DFT results

Crystal & Space group & Functional & Result \\
\hline
Ti$_{6}$SiN$_{4}$ & #63 & r²SCAN & mean net atomic charge of Ti from Bader analysis 1.53 e; mean net atomic charge of Si from Bader analysis -1.79 e; mean net atomic charge of N from Bader analysis -1.84 e \\
Yb$_{2}$RuB$_{6}$ & #55 & r²SCAN & mean net atomic charge of Yb from Bader analysis 1.57 e; mean net atomic charge of Ru from Bader analysis 0.02 e; mean net atomic charge of B from Bader analysis -0.53 e \\
half-Heusler YPdSb & - & r²SCAN & mean net atomic charge of Y from Bader analysis 1.74 e; mean net atomic charge of Pd from Bader analysis -1.05 e; mean net atomic charge of Sb from Bader analysis -0.69 e \\
K2CeAcO4 & P2/m & r²SCAN+U & mean net atomic charge of K from Bader analysis 0.81 e; mean net atomic charge of Ce from Bader analysis 2.03 e; mean net atomic charge of Ac from Bader analysis 2.15 e; mean net atomic charge of O from Bader analysis -1.45 e \\
Ca3SiAs4 & Pnma & r²SCAN & mean net atomic charge of Ca from Bader analysis 1.44 e; mean net atomic charge of Si from Bader analysis 1.19 e; mean net atomic charge of As from Bader analysis -1.38 e \\
La2IrAl3 & P63/mmc & r²SCAN & mean net atomic charge of La from Bader analysis 1.18 e; mean net atomic charge of Ir from Bader analysis -3.80 e; mean net atomic charge of Al from Bader analysis 0.48 e \\
Pu$_{2}$Pt$_{2}$In & #127 & r²SCAN & mean net atomic charge of Pu from Bader analysis 1.40 e; mean net atomic charge of Pt from Bader analysis -1.37 e; mean net atomic charge of In from Bader analysis -0.06 e \\
Sr$_{4}$Ga$_{3}$Al & #25 & r²SCAN & mean net atomic charge of Sr from Bader analysis 1.29 e; mean net atomic charge of Ga from Bader analysis -1.51 e; mean net atomic charge of Al from Bader analysis -0.62 e \\